Calculated properties

monoclinic HfO2 (P21/c), interstitial C, charge +1, C1 symmetry by HSE06 at r²SCAN's lattice → mean C–O distance (defect C to 2 O neighbours) 1.411 Å